Computed values

compound; symmetry; system; method; remark; result
BaCoFeP2; I-4m2, no. 119; -; DFT-HSE06; -; mean density of states in a window of roughly ±0.4 eV centred on E_F 0.292 states/eV per atom
SnGeSeTe; P3m1; neutral Te vacancy (site 1 of 3), 48-atom cell, from the pure elements; TPSS; doubtful: it includes the strain energy of another functional's geometry; defect formation energy 1.99 eV
(100) AlBaGaTe4 surface; P4/nbm, no. 125; slab thickness = 8.4 Å; HSE12; -; EA 3.43 eV
Na2LiPSe4; I-4; (100) surface, 10.7 Å film; AM05; -; VBM depth below vacuum 5.25 eV
FeGaNbNi; I-4m2, no. 119; Pt at the Fe position (Pt_{Fe}), 1 out of 8; DFT-PBEsol; -; mean density of states in a window of roughly ±0.4 eV centred on E_F 0.751 states/eV per atom
NbRu6Ta2Ti3; P4mm, no. 99; neutral Ti vacancy (V_{Ti}) (site 1 of 3), 24 atoms per supercell, pure elements as reference; N12; -; defect formation energy 2.26 eV
C14 Laves phase ScTc2; P63/mmc; (10-10) surface, 4.5 Å film; WC; -; mean density of states in a window of roughly ±0.2 eV centred on E_F 1.434 states/eV per atom
copper antimony disulfide; P-1, no. 2; neutral S vacancy (V_{S}) (4-fold site), 32 atoms per supercell, pure elements as reference; DFT-PBEsol; -; defect formation energy 1.28 eV
Fe3PdTi4; P4/mmm, no. 123; neutral Fe vacancy (V_{Fe}) (site 2 of 3), 32 atoms per supercell, pure elements as reference; TM; doubtful: it includes the strain energy of another functional's geometry; defect formation energy 1.71 eV
LaTi2Zn9; C2/m; neutral Zn vacancy (6-fold site), 36-atom cell; DFT-r2SCAN; -; "mean outward relaxation of the nearest neighbours around the defect -0.172 Å; maximum change in position of a host atom 0.186 Å"
Al2NiSr; Cmcm, no. 63; Tl at the Al position (Tl_{Al}), 1 out of 16; DFT-PBEsol; -; substitution energy E_sub 0.62 eV
(110) Ag3Al5 surface; P4/mmm, no. 123; slab thickness = 8.1 Å; DFT-r2SCAN; -; calculated energy gap 0.00 eV
HfZrO4; I41/amd; (110) surface, 5.3 Å film; PET-MAD-S 1.6 (machine-learned potential); -; specific surface energy 1.93 J/m^2
(110) Ag4Zr surface; I4/m, no. 87; slab thickness = 13.9 Å; MEAM (force field); -; specific surface energy 1.12 J/m^2
(11-20) Co3Ni2Pd surface; P3m1, no. 156; slab thickness = 5.1 Å; DFT-PBEsol; -; magnetization M 1.18 μB/atom
CoFe4NiPd2; P4mm, no. 99; -; EAM (force field); doubtful: it relaxed to a cell whose proportions differ from the given one's by over 8%; average volume per atom 12.4 A^3/atom
(11-20) CGe8Sn surface; R3m, no. 160; slab thickness = 7.9 Å; DFT-r2SCAN; -; VBM depth below vacuum 4.64 eV
(100) Cs3FH2 surface; I4/mmm, no. 139; slab thickness = 10.8 Å; HLE17; -; VBM depth below vacuum 3.93 eV
AsAuSn; -; (11-20) surface slab, thickness ≈ 8 Å, indices referred to the ordered cell, Ag substituted for the outermost Au; DFT-r2SCAN; -; E_vac − E_F 4.36 eV
Nb4NiP; P4/mcc, no. 124; -; DFT-HSE06; -; mean density of states in a window of roughly ±0.4 eV centred on E_F 0.604 states/eV per atom
(11-20) Ba3NSn surface; P63/mmc, no. 194; slab thickness = 15.1 Å; DFT-PBEsol; -; E_vac − E_F 2.34 eV
wurtzite-derived MoN4Zn3; -; -; vdW-DF2; -; "calculated largest eigenvalue gap in the neighborhood of the Fermi level 2.016 eV; calculated ε(lowest unoccupied) − ε(highest occupied) 2.016 eV"
RbNbAsO5Cl; P4/nmm; (100) surface, 6.7 Å film; DFT-PBEsol; -; VBM depth below vacuum 7.01 eV
ordered Hf0.5Ti0.5TaO4; Cm, no. 8; -; r2SCAN+D3(BJ); -; mean density of states in a window of roughly ±0.4 eV centred on E_F 0.252 states/eV per atom